{"formula": "LiNbO3-type LiUO₃", "xc": "r2SCAN+U", "NN Li–O separation [Å]": 1.94, "NN U–O separation [Å]": 2.16}
{"formula": "Sr₃Cr₂Ge₃O₁₂ garnet", "xc": "r2SCAN+U", "NN Ge–O separation [Å]": 1.77, "NN Cr–O separation [Å]": 2.02, "NN Sr–O separation [Å]": 2.47}
{"formula": "MgMnGa₄Se₈ (magnesium manganese gallium selenide)", "sg": "P-4", "xc": "r2SCAN+rVV10", "NN Ga–Se separation [Å]": 2.41, "NN Mn–Se separation [Å]": 2.54, "NN Mg–Se separation [Å]": 2.57}
{"formula": "cobalt diarsenide", "sg": "Pnnm", "xc": "r2SCAN", "NN Co–As separation [Å]": 2.34}
{"formula": "Ba₃Sc₂O₅Se", "sg": "P4/mmm", "xc": "r2SCAN", "NN Sc–O separation [Å]": 1.98, "NN Ba–O separation [Å]": 2.70, "NN Ba–Se separation [Å]": 3.46}
{"formula": "Sb₂TeS₅", "sg": "Cmcm", "xc": "r2SCAN+rVV10", "NN Te–S separation [Å]": 2.36, "NN Sb–S separation [Å]": 2.46}
{"formula": "Chevrel-phase AgMo₆Se₈", "xc": "r2SCAN", "NN Mo–Se separation [Å]": 2.54, "NN Ag–Se separation [Å]": 2.55}
{"formula": "Zr₅Sb₃S", "sg": "P6₃/mcm", "xc": "r2SCAN", "NN Zr–S separation [Å]": 2.61, "NN Zr–Sb separation [Å]": 2.95}
{"formula": "CaAuAs (calcium gold arsenide)", "sg": "P6₃/mmc", "xc": "r2SCAN", "NN Au–As separation [Å]": 2.55, "NN Ca–Au separation [Å]": 3.23}
{"formula": "Y₂RuO₆ (yttrium ruthenium oxide)", "sg": "P2₁/c", "xc": "r2SCAN", "NN Ru–O separation [Å]": 1.88, "NN Y–O separation [Å]": 2.26}
{"formula": "Mn₂CrSe₆ (manganese chromium selenide)", "sg": "C2/m", "xc": "r2SCAN+rVV10", "NN Mn–Se separation [Å]": 2.46, "NN Cr–Se separation [Å]": 2.50}
{"formula": "Sr₂TiSnO₆ (strontium titanium tin oxide)", "sg": "C2/m", "xc": "r2SCAN", "NN Ti–O separation [Å]": 1.96, "NN Sn–O separation [Å]": 2.05, "NN Sr–O separation [Å]": 2.54}
{"formula": "Sr₂LaGaO₅ (strontium lanthanum gallium oxide)", "sg": "Fmmm", "xc": "r2SCAN", "NN Ga–O separation [Å]": 1.83, "NN La–O separation [Å]": 2.36, "NN Sr–O separation [Å]": 2.40}
{"formula": "1T-Nb2CS2", "sg": "P-3m1", "xc": "r2SCAN+rVV10", "NN Nb–C separation [Å]": 2.24, "NN Nb–S separation [Å]": 2.49}
{"formula": "YTa7O19", "sg": "P-6c2", "xc": "r2SCAN", "NN Ta–O separation [Å]": 1.91, "NN Y–O separation [Å]": 2.39}
{"formula": "lanthanum fluoride", "sg": "P6₃/mmc", "xc": "r2SCAN", "NN La–F separation [Å]": 2.40}
{"formula": "Hg₃TeS₂", "sg": "Cc", "xc": "r2SCAN+rVV10", "NN Hg–S separation [Å]": 2.53, "NN Hg–Te separation [Å]": 2.79}
{"formula": "LaCu2O4", "sg": "I41/a", "xc": "r2SCAN", "NN Cu–O separation [Å]": 1.89, "NN La–O separation [Å]": 2.51}
{"formula": "Ba₂La₂MnW₂O₁₂", "sg": "R-3m", "xc": "r2SCAN+U", "NN W–O separation [Å]": 1.85, "NN Mn–O separation [Å]": 2.09, "NN La–O separation [Å]": 2.61, "NN Ba–O separation [Å]": 2.79}
{"formula": "Ag₂MnGeTe₄", "sg": "I-42m", "xc": "r2SCAN+rVV10", "NN Ge–Te separation [Å]": 2.62, "NN Ag–Te separation [Å]": 2.75, "NN Mn–Te separation [Å]": 2.75}
{"formula": "Cs₂TlFeF₆ (cesium thallium iron fluoride)", "sg": "Fm-3m", "xc": "r2SCAN+U", "NN Fe–F separation [Å]": 1.95, "NN Tl–F separation [Å]": 2.67, "NN Cs–F separation [Å]": 3.28}
{"formula": "lanthanum chromate(V)", "sg": "P2₁/c", "xc": "r2SCAN+U", "NN Cr–O separation [Å]": 1.69, "NN La–O separation [Å]": 2.49}
{"formula": "aluminium cyclohexaphosphate (aluminum metaphosphate)", "xc": "r2SCAN", "NN P–O separation [Å]": 1.48, "NN Al–O separation [Å]": 1.86}
{"formula": "MgVO₃ (magnesium vanadium oxide)", "sg": "P-1", "xc": "r2SCAN+U", "NN V–O separation [Å]": 1.78, "NN Mg–O separation [Å]": 2.02}